DFT results

At the r2SCAN+rVV10 level, wurtzite-derived orthorhombic zinc tin nitride (space group Pna2_1) shows a bulk modulus of 155 GPa. According to r2SCAN+U, the Tl2CuAuO2 (100) surface (space group F222) has an ionization potential of 4.4 eV. According to Boltzmann equation in PET-MAD, on a structure that the potential relaxed and DFT didn't, cesium selenate (Cs2SeO4) (space group Pnma) (temperature: 300) has a mean width of the phonons, as a share of their frequency, at 300 K by the Boltzmann equation in a learned potential of 17.10 %. At the r²SCAN level, CsCo2P2 (space group I4/mmm) (remark: the magnetic order is undecided) shows a net magnetic moment of 0.0 μB per atom.